Simulation summary

r²SCAN gives Al diffusion along the Σ13 (510)[001] symmetric tilt grain boundary in fcc Cu (remark: this method missed its lab check; may depend on the cell's width) an Al interstitial/interstitialcy migration energy, [1-50] direction of 1.97 eV.
PBE0-D3(BJ)/SMD//B3LYP-D4 with no outer waters and a literature proton hydration energy gives the dissociation step [Ce(C6H5O7)(H2O)5]⁺ = [Ce(C6H5O7)(OH)(H2O)4] + H⁺ (aqueous) (ligand, in any protonation state: citrate) (remark: the same calculation in ωB97M-V/SMD missed its lab check; the method's mean absolute error on like measurements is 4.1 log units) a pK_a at 25 °C of 4.0.
PBEsol ΔSCF on r2SCAN+rVV10 geometries gives a Cl atom (bonded to Al; one of 2 alike) of intact adsorbed AlCl3 on Ge(100)-p(2×2) (clean, buckled dimers) (coverage 0.78 per nm²) (remark: not checked against measurements) an E_B(Cl 2p3/2) − E_B(Cl 2p3/2, Cl bonded to Al in AlCl3 gas) of -2.86 eV.
r2SCAN on HSE06 geometries gives the Si_Al-La_Al associate in α-Al2O3 (R-3c) (charge 0, spin 1/2, about C1 symmetry, nucleus: O with 3 Al at 1.81 to 2.01 Å, 2.35 Å from the atom with the most spin) (remark: this charge is never the stable one) a C_Q(¹⁷O) of 1.95 MHz and a spin-up minus spin-down electron count in the atom's Voronoi cell of 0.091 electrons.
harmonic transition-state theory on optB88-vdW//rev-vdW-DF2 predicts that the reaction SiCl4* → SiCl3* + Cl* on Si-terminated TaSi2(10-12) precovered with 3.9 N(CH3)2 per nm² (1.53 nm² cell) (remark: the same calculation in rev-vdW-DF2 missed its lab check on clean surfaces' barriers; the barrier may be too low, as DFT didn't follow the whole path; may be too fast, as any rise to the separated fragments isn't counted) has a log10(k_f/s⁻¹) at 200 °C of 1.0, a log10(k_f/s⁻¹) at 300 °C of 3.1, a log10(k_f/s⁻¹) at 400 °C of 4.6 and a common logarithm of the reaction probability per surface collision from the gas phase at 300 °C, layer blocking not included of -8.3.
harmonic transition-state theory on rev-vdW-DF2 predicts that the reaction Ru(EtCp)(dmpd)* → Ru(dmpd)* + (EtCp)* on Ru(0001) precovered with 7.5 CO per nm² (1.59 nm² cell, dmpd: 2,4-dimethylpentadienyl) (remark: this method missed its lab check on clean surfaces' barriers; a lower path may have been missed; the saddle is mainly another motion than the bond's breaking; may be too fast, as any rise to the separated fragments isn't counted) has a log10(k_f/s⁻¹) at 200 °C of 3.5, a log10(k_f/s⁻¹) at 300 °C of 5.1 and a log10(k_f/s⁻¹) at 400 °C of 6.3.
LAK on r2SCAN geometries gives a Zn atom (bonded to 3 O; to 4 O without the defect; 1.92 Å from the defect) at an O vacancy (charge 0; the missing O was bonded to 1 Ga and 3 Zn; nearest metals Zn at 1.7 Å, Zn at 1.7 Å, Zn at 1.9 Å, Ga at 2.1 Å and Ga at 3.3 Å) in amorphous In-Ga-Zn oxide (In:Ga:Zn = 1:3:6) (remark: such values missed their lab check; a learned potential made the glass) a ⁶⁷Zn quadrupolar coupling constant C_Q of 17.4 MHz.
PBEsol on HSE06 geometries gives Zn on Si's site next to interstitial Cr in diamond cubic Si (Fd-3m) (charge -1, spin 5/2, about C3v symmetry, nucleus: Cr with 1 Zn at 2.48 Å and 9 Si at 2.51 to 2.78 Å, part of the defect and with the most spin) a spin-up minus spin-down electron count in the atom's Voronoi cell of 3.030 electrons.
r2SCAN+rVV10//rev-vdW-DF2 predicts that the reaction Rh(acac)(cod)* → Rh(cyclo[CH2CH2CHCHCH2CHCHCH])(acac)* + H* on Rh(111) precovered with 11.4 Al per nm² (1.57 nm² cell, acac: acetylacetonate, cod: 1,5-cyclooctadiene) (remark: the same calculation in rev-vdW-DF2 missed its lab check on clean surfaces' barriers; a bond is so stretched that an adsorbate may be little more than its pieces; the layer has a lower arrangement that the search missed; the search may have missed a lower arrangement of the layer; the slab's lower magnetic state isn't used) has an energy barrier for the surface reaction from the adsorbed initial state of 1.44 eV.
r2SCAN-D4//ωB97X-D3(BJ) predicts that the gas-phase ion-pair formation e⁻ + P(NH2)(OtBu)2 → P(NH2)(OtBu)⁺ + OtBu⁻ + e⁻ (remark: not checked against measurements) has a 0 K thermochemical limit for the reaction of 7.81 eV.
DD-PBE0 on HSE06 geometries predicts that Lu on Hf's site next to Sn on Hf's site in monoclinic HfO2 (P21/c) (charge +1, spin 1, about C1 symmetry, nucleus: O with 3 Hf at 2.03 to 2.16 Å, 2.79 Å from the atom with the most spin) has an isotropic hyperfine parameter a for ¹⁷O of -3.53 MHz, an anisotropic ¹⁷O hyperfine coupling constant b (A∥ = a + 2b) of -4.51 MHz, a C_Q(¹⁷O) of -1.23 MHz and a spin-up minus spin-down electron count in the atom's Voronoi cell of 0.051 electrons.
r²SCAN predicts that an O atom (bonded to 2 Hf at 2.00 to 2.20 Å and 1 Ta at 2.02 Å; 3.7 Å from the defect's centre; 1.8 Å into the monoclinic HfO2(001) from the electrode's outer plane) at Al on Hf's site (3.2 Å into the monoclinic HfO2(001) from the electrode's outer plane) in a stack of monoclinic HfO2(001) sandwiched between TaN(001) electrodes (remark: one small model of the interface; the stack has a lower, rebuilt form; includes a wider rearrangement of the stack; atoms move off their sites) has a Bader atomic charge Q_B(O) in the electronic ground state of -1.32 e and an on-site electron population difference, core-hole state minus ground state, in bands within ~1 eV of E_F of 0.00.
HSE06 on r2SCAN geometries predicts that an O atom (bonded to 3 In and 1 Ga at 1.94 to 2.22 Å) in amorphous In-Ga-Zn-O (In:Ga:Zn = 3:2:1) (defect-free, quenched sample 5) (remark: such values missed their lab check; a learned potential made the glass) has an oxygen-17 quadrupolar coupling C_Q of 2.85 MHz.
RPBE//rev-vdW-DF2 predicts that the Si2Cl6* → SiCl2SiCl3* + Cl* step on a NiSi(111) slab with Ni/Si termination and 0.6 iPr-dad per nm² already adsorbed (1.54 nm² cell, iPr-dad: 1,4-diisopropyl-1,4-diazabutadiene) (remark: the clean surface's cell may differ in width) has a TS energy shift, covered minus clean surface, gas-referenced of 0.20 eV.
LAK on r2SCAN geometries gives wurtzite CdSe (P63mc) with In on 6.25% of the Cd sites (1.1×10²¹ cm⁻³) (periodic array of neutral dopants, at the undoped r2SCAN+rVV10 lattice, no spin-orbit coupling) (remark: not checked against measurements; the Fermi level is uncertain) a Fermi level relative to the conduction band minimum of 1.299 eV.
PBE0-D3(BJ)/SMD//B3LYP-D4 with no outer waters predicts that the aqueous equilibrium [Ca(H2O)9]²⁺ + C2H4O7P2⁴⁻ ⇌ [Ca(C2H4O7P2)(H2O)5]²⁻ + 4 H2O (ligand, in any protonation state: 1-hydroxyethane-1,1-diphosphonate) (remark: the same calculation in ωB97M-V/SMD missed its lab check; the method's mean absolute error on like measurements is 10.0 log units) has a log10 K_assoc at T = 25 °C of 27.6.
harmonic transition-state theory on optB88-vdW//rev-vdW-DF2 gives the reaction Hf(N(CH3)2)2CpN* → Hf(N(CH3)2)2(Cp)* + N* on Hf/N-terminated HfN(100) (remark: the same calculation in rev-vdW-DF2 missed its lab check on barriers; a lower minimum than the products' lies just after the saddle; only an estimate, as no saddle converged) a log10(k_rev/s⁻¹) at 300 °C, per site at unit coverages of 9.7.
HSE predicts that an O vacancy with added F near the interface of SiO2 on the polar faces of GaN (0.7 Å into the amorphous SiO2 from interface 1, the Ga face, (0001), of GaN against SiO2) (remark: one site in one model; not checked against measurements) has a F dissociation energy to an interstitial site 4.2 Å into a-SiO2, E_F at the GaN VBM (positive if bound) of 3.66 eV.
rev-vdW-DF2 predicts that SiH3 adsorbed on Ru/Si-terminated CsCl-type RuSi(110) precovered with 16.5 Ru per nm² (0.97 nm² cell) (remark: this method missed its lab check on clean surfaces; the program warned about an electronic state) has a formation energy relative to SiH4(g) and H2(g) of -2.19 eV and a change in E_ads with respect to the pristine surface (positive = less strongly bound) of -0.85 eV.
ωB97M-V//ωB97X-D3(BJ) gives gaseous Cu(acac)(NMe3)⁺ (cation of: (acetylacetonato)(trimethylamine)copper) a ground state multiplicity M of 2.
rev-vdW-DF2 predicts that the reaction CHCHC(CC)CC* → CCHC(CC)CC* + H* on Al/Ru-terminated RuAl(110) (remark: not checked against measurements) has a reaction energy relative to isolated adsorbed species, without coadsorbate interactions of -0.23 eV.
HSE gives Nb on Zr's site next to Y on Zr's site in monoclinic ZrO2 (P21/c) (charge +1, spin 1/2, about C1 symmetry, nucleus: Zr with 7 O at 2.07 to 2.19 Å, 2.19 Å from the atom with the most spin) (remark: the isotropic part is numerically unsure by about 3 MHz; the isotropic part lacks core polarization) a zirconium-91 principal hyperfine coupling (smallest in magnitude) of 9.25 MHz, a zirconium-91 principal hyperfine coupling (intermediate in magnitude) of 10.2 MHz and a largest-magnitude principal value of the ⁹¹Zr hyperfine tensor of 11.4 MHz.
rev-vdW-DF2 predicts that the band of the antisymmetric N-H stretch of NH2 bonded to Hf (one mode per cell) at the reacting site after the step O-HfBr3* + NH3 → O-HfBr2(NH2)* + HBr (earlier: HfBr4 binds at O-H and loses Br as HBr) on OH-terminated α-cristobalite SiO2(101) with 4.9 single Si-OH groups per nm² (1.6 nm² cell) (remark: such values missed their lab check in r2SCAN+rVV10; the product may have lower forms) has a harmonic vibrational wavenumber ν̃ of 3461 1/cm.
HSE06 on r2SCAN geometries gives an O atom (bonded to 3 Ga; 3.66 Å from the defect) at an O vacancy holding two H (charge +2; as one H on metal and a hydroxyl; the missing O was bonded to 3 Ga and 1 Zn; nearest metals Ga at 1.8 Å, Ga at 2.0 Å, Ga at 2.4 Å, Zn at 2.7 Å and Ga at 3.5 Å) in amorphous In-Ga-Zn-O (In:Ga:Zn = 1:4:1) (remark: such values missed their lab check; a learned potential made the glass) an oxygen-17 quadrupolar coupling C_Q of 4.98 MHz.